Simulation summary

Calculations on S substituting Si at the Σ3 (112)[1-10] symmetric tilt GB in Fm3̄m fluorite CoSi<sub>2</sub> (substituting for Si 1.2 Å from the boundary plane, one solute atom per 1.04 nm²) with r2SCAN (remark: not checked against measurements) yield an energy of the segregated solute minus that of the solute on a substitutional site in bulk CoSi<sub>2</sub> of -0.10 eV.
Calculations on S on an interfacial Si site (coincidence interface, Si-terminated CoSi<sub>2</sub>(111) / Ta-terminated WC-type TaN(0001)) (substituting on the most compressed Si site, one solute atom per 0.86 nm², matched at 7:12 surface cells, rotated by 10.9°, TaN strained by -2.2% and -2.2%) with r2SCAN (remark: not checked against measurements; an idealized interface, with no sites tried inside the TaN) yield an energy of the segregated solute minus that of the solute on a substitutional site in bulk CoSi<sub>2</sub> of -0.26 eV.
With RPBE, we obtain for Ru substituting for Co at the coincidence interface of Si-terminated CoSi2(111) with β-Si3N4(0001) (one solute atom per 0.49 nm², matched at 4:1 surface cells, rotated by 0°, Si3N4 strained by -1.2% and -1.2%) (remark: not checked against measurements; an idealized interface, with no sites tried inside the Si3N4) an energy of the solute at its most stable segregation site minus that on a substitutional site in bulk CoSi<sub>2</sub> of -0.92 eV.